{"compound": "double perovskite strontium magnesium molybdenum oxide", "space_group": "P21/c, No. 14", "method": "r²SCAN", "electron mass (along b) [m_e]": 1.1, "electron mass (at 2° from a) [m_e]": 1.2, "electron mass (at 2° from the normal to the ab plane) [m_e]": 1.7}
{"compound": "BaAgSn", "space_group": "Imm2, No. 44", "method": "r²SCAN", "formation energy [eV/atom]": -0.58}